Task: estimate the transition-state theory on r2SCAN+rVV10 (no better than guessing on published processes) result for the initial uptake of MoO2Cl2 after the inhibitor ethanol (100 Pa; a layer with a one-molecule gap in each cell wherever it stays) on Mo(110) (clean) vs. a-TiO₂ (4.1 OH nm⁻²) (precursor partial pressure 10 Pa) (remark: this method missed its lab check on sticking probabilities; first steps on ideal surfaces, not a film's selectivity; one patch of a glass that a learned potential made; the limits are for a further step that takes 1 s or no time; this approach missed its lab check on selectivity; uptake on Mo(110) is rough).
Answer: log10 uptake-rate ratio, Mo(110) over TiO₂, at 250 °C (lower bound) 0.0 and log10(uptake rate on Mo(110) / uptake rate on TiO₂) at 250 °C, upper limit 4.0